First-principles data

crystal  system  functional  remark  log₁₀ of the net reaction rate per surface site (s⁻¹) at 150 °C, side reactions ignored  log₁₀ of the net reaction rate per surface site (s⁻¹) at 250 °C, side reactions ignored  log₁₀ of the net reaction rate per surface site (s⁻¹) at 350 °C, side reactions ignored
methylated a-SiO$_2$ (SiOCH model) with 2.8 Si-CH$_3$ and 1.4 OH per nm²  reaction [CO2]H* + RuO4 → [CO2]ORuO2(OH)* at a full inhibitor layer of HCOOH (bound by HCOOH + OH* → CHO2* + H2O; 1.4 per nm²), A = 1.45 nm², P = 10 Pa  transition-state theory on ωB97M-V//r²SCAN+rVV10  not checked against measurements; one patch of a glass that a learned potential made; the slab may have a lower form; with estimated vibrations  -6.8  -5.5  -4.5